KZnCrO4F [C2/c] / r2SCAN / cell volume per atom 13.8 Å3/atom